Computed values

Ba$_{2}$Zn$_{2}$O$_{2}$SeTe (P3m1) / HSE06 / ΔE$_{f}$ -1.82 eV per atom
Pb$_{2}$O$_{3}$ (Pnma) / mBEEF (remark: doubtful: it includes the strain energy of another functional's geometry) / ΔE$_{f}$ -1.01 eV per atom; vs measured: Pb2O3 (P21/c): formation enthalpy -491.7 kJ/mol (298 K)